First-principles data

| Formula | Symmetry | Theory | Result |
|---|---|---|---|
| YNi<sub>2</sub>Al<sub>10</sub> | Cmcm, no. 63 | r2SCAN | plasma frequency 3.83 eV; rms Fermi velocity 4.35 ×10⁵ m/s; resistivity times mean free path 16.1 ×10⁻¹⁶ Ω m²; lowest plasma frequency 2.95 eV; highest plasma frequency 4.35 eV; resistivity times mean free path along best axis 13.4 ×10⁻¹⁶ Ω m² |
| ordered Mg<sub>0.5</sub>Zn<sub>0.5</sub>Ga<sub>7</sub> | Cmmm, no. 65 | r2SCAN | resistivity times mean free path along worst axis 9.25 ×10⁻¹⁶ Ω m² |
| CeHfFe2H6 | R-3m | r2SCAN | field gradient Vzz (H) 0.65 ×10²¹ V/m²; field gradient's asymmetry (H) 0.48; quadrupole coupling size (H) 0.045 MHz; highest NQR line (H) 0.039 MHz |
| Cs<sub>2</sub>SbCl<sub>6</sub> | I4<sub>1</sub>/amd, no. 141 | r²SCAN+rVV10 | band centre from the Fermi level (filled shells, Cl 3p) -3.15 eV |